costibite (cobalt sulfoantimonide), P = 2.5 GPa by r²SCAN+rVV10 → density of states within about 0.2 eV of the Fermi energy 0.085 states/eV per atom